Simulation summary

Calculations on CsK₃H₄ (I4/mmm) (+1.6% (001) biaxial strain) with GGA-PBEsol yield a volume of 25.3 Å3/atom.
Calculations on BiSO (I4/mmm) with r²SCAN+D4 yield a heat of formation of -0.95 eV/atom.
With GGA-PBEsol, we obtain for Ba₄SbCl₅ (Immm) a softest optical mode frequency at q = 0 (negative if unstable) of 40.42 1/cm.
With PET-OMat-S (machine-learned potential), we obtain for Al₂SiTe (I4̄2d) (under +0.75% shear between [001] and [100]) an energy relative to the unstrained structure of 0.137 meV atom⁻¹ and a stress in shear of 0.242 GPa.